First-principles data

PBE run on orthorhombic TiSe (space group Pnma), (100) facet, 16.0 Å thick film (remark: doubtful: it includes the strain energy of another functional's geometry) finished: specific surface energy = 1.44 J/m²
rigid-ion Morse (force field) run on orthorhombic MgZn3O4 (space group Amm2), (010) facet, 7.7 Å thick film (remark: doubtful: the cell's symmetry or starting geometry may have kept it from a lower structure) finished: specific surface energy = 2.92 J/m²
PET-OMat-S (machine-learned potential) run on rhombohedral Al5PAs3Sb (space group R3m), (11-20) facet, 6.1 Å thick film finished: specific surface energy = 0.68 J/m²
PBEsol run on hexagonal TiW2CN2 (space group P-6m2), (11-20) facet, 7.2 Å thick film finished: specific surface energy = 3.58 J/m²
PBEsol run on trigonal PtCrSb2 (space group P-3m1), (10-10) facet, 7.1 Å thick film finished: specific surface energy = 0.86 J/m²
PBE run on monoclinic IrCoGeSi (space group P21), (100) facet, 4.6 Å thick film finished: specific surface energy = 1.43 J/m²
r2SCAN run on tetragonal LaTaO4 (space group I-4m2), (100) facet, 8.0 Å thick film finished: specific surface energy = 0.51 J/m²
PBE run on orthorhombic TiNbO4 (space group Cmmm), (010) facet, 6.8 Å thick film finished: specific surface energy = 0.46 J/m²
r2SCAN+D3(BJ) run on orthorhombic Au4Ag (space group Immm), (001) facet, 14.7 Å thick film (remark: doubtful: it includes the strain energy of another functional's geometry) finished: specific surface energy = 1.41 J/m²
PET-MAD-S 1.6 (machine-learned potential) run on hexagonal LiAg (space group P63/mmc), (10-10) facet, 10.2 Å thick film finished: specific surface energy = 0.75 J/m²
LDA run on TiO2(B) (space group C2/m), (001) facet, 6.3 Å thick film (remark: doubtful: it includes the strain energy of another functional's geometry) finished: specific surface energy = 0.79 J/m²; vs experimental value: TiO2 (rutile, P42/mnm): mean surface energy 2.2 J/m² (surface enthalpy)
MACE-MPA-0 (machine-learned potential) run on monoclinic TaNbAl6 (space group C2/m), (010) facet, 7.7 Å thick film finished: specific surface energy = 2.04 J/m²
MEAM (force field) run on rhombohedral Fe4CoNi2 (space group R-3m), (0001) facet, 5.7 Å thick film finished: specific surface energy = 2.29 J/m²
LDA run on wurtzite MgO (space group P63mc), (11-20) surface, 8.3 Å film (remark: doubtful: it includes the strain energy of another functional's geometry) finished: specific surface energy = 1.69 J/m²; vs experimental value: MgO (Fm-3m): surface energy 1.2 J/m² (experimental)
r2SCAN run on chalcopyrite MgSiN2, (110) facet, 4.9 Å thick film (remark: doubtful: it includes the strain energy of another functional's geometry) finished: specific surface energy = 2.25 J/m²
r2SCAN run on tetragonal LaCu2Si2 (space group I4/mmm), (100) facet, 4.2 Å thick film finished: specific surface energy = 1.49 J/m²
PET-OMAD-S (machine-learned potential) run on wolframite-type ScTaO4, (001) facet, 5.1 Å thick film finished: specific surface energy = 1.31 J/m²
r2SCAN run on cubic SnS2 (space group Fd-3m), (001) facet, 10.5 Å thick film finished: specific surface energy = 0.39 J/m²
PET-OMat-S (machine-learned potential) run on trigonal CrNiTe2 (space group P-3m1), (11-20) facet, 8.0 Å thick film finished: specific surface energy = 0.45 J/m²
PBEsol run on trigonal Sn2CGe (space group P3m1), (11-20) facet, 5.9 Å thick film (remark: doubtful: it includes the strain energy of another functional's geometry) finished: specific surface energy = 0.46 J/m²
MACE-MPA-0 (machine-learned potential) run on InF3 (space group R-3c), (11-20) surface, 8.1 Å film finished: specific surface energy = 0.70 J/m²
PBE run on rhombohedral NiFe (space group R-3m), (10-10) facet, 5.8 Å thick film finished: specific surface energy = 2.22 J/m²
MACE-MPA-0 (machine-learned potential) run on beta-CuGaO2, (100) facet, 8.0 Å thick film finished: specific surface energy = 0.64 J/m²
LDA run on Ge2SSe (space group Cm), (010) surface, 3.8 Å film (remark: doubtful: it includes the strain energy of another functional's geometry) finished: specific surface energy = 0.38 J/m²
EAM (force field) run on Fe (space group Im-3m), (001) surface, 13.8 Å film finished: specific surface energy = 1.79 J/m²; vs experimental value: Fe (Im-3m): mean surface energy 2.1 J/m² (generally measured just below the melting point)
PET-OMat-S (machine-learned potential) run on trigonal LiNiSSe (space group P3m1), (11-20) facet, 5.2 Å thick film finished: specific surface energy = 0.56 J/m²
PBEsol run on CuPt-type Ga2AsSb, (11-20) facet, 6.2 Å thick film finished: specific surface energy = 0.61 J/m²
MACE-MPA-0 (machine-learned potential) run on CuPt-ordered In2AsSb (space group R3m), (11-20) facet, 6.7 Å thick film finished: specific surface energy = 0.42 J/m²
PBEsol run on MnP-type PdGe, (010) facet, 3.5 Å thick film finished: specific surface energy = 1.17 J/m²
PBE run on monoclinic Ni3Sn4 (space group C2/m), (001) facet, 10.0 Å thick film (remark: doubtful: it includes the strain energy of another functional's geometry) finished: specific surface energy = 0.82 J/m²
PET-OMat-S (machine-learned potential) run on CoNiCu (space group P3m1), (11-20) surface, 3.7 Å film finished: specific surface energy = 2.19 J/m²
r2SCAN run on monoclinic WGeSi (space group C2/m), (100) facet, 4.0 Å thick film (remark: doubtful: it includes the strain energy of another functional's geometry) finished: specific surface energy = 1.92 J/m²